We ran r2SCAN meta-GGA on the Ta-Si pair (Ta_Hf–Si_Hf) in monoclinic HfO2 (P2_1/c) (charge +1, C1 symmetry, atom: the defect's Si, with 4 O as neighbours) and found that its largest eigenvalue of the on-site force-constant matrix (all other atoms held fixed) is 40.8 eV/Å², its middle eigenvalue of the on-site force-constant matrix with all other atoms held fixed is 37.2 eV/Å² and its on-site IFC (softest axis, other atoms fixed) is 26.1 eV/Å².